{"compound": "a Ge dangling bond (backed by two Ge and one O) with added OH near the interface of Al2O3 on Ge(001)", "system": "0.2 Å into the Ge from interface 2, the lower (001) face of Ge against Al2O3", "method": "HISS", "remark": "one site in one model; shallow levels aren't counted; a lower structure may be missing; the passivant also bonds to other atoms", "defect charge stable across the Ge bandgap [e]": 0.00}
{"compound": "(V_O + 2H) defect near the interface of GeO2 with the Ge(001) substrate", "system": "within non-crystalline GeO2, 0.4 Å from interface no. 1", "method": "hybrid DFT (HSE06)", "remark": "one site in one model; shallow levels aren't counted", "defect charge stable across the Ge bandgap [e]": 0.00}
{"compound": "H interstitial near the Ge(001) interface with HfO2", "system": "0.4 Å into the Ge from interface 2, the lower (001) face of Ge against HfO2, bonded to 1 O at charge +1, bonded to 1 O at charge -1", "method": "DFT (r2SCAN)", "remark": "one site in one model; shallow levels aren't counted; its depth differs with its charge", "defect charge stable across the Ge bandgap [e]": 1}